DFT results

Crystal; Case; Theory; Bader charge on Sc [e]; Total Bader charge of the ligands [e]; Outward displacement Δz of the scandium atom [Å]; Shortest bond length between the Sc atom and the surface [Å]; Number of bonds anchoring the scandium atom to the surface that remain
five-coordinate site of ScF3(100); top Sc atom (originally bonded to 5 F) carrying 2 OCH3 (the surface has 2 F fewer), 1.62 nm² surface cell; r²SCAN+rVV10; 2.22; -1.30; 0.00; 2.00; 4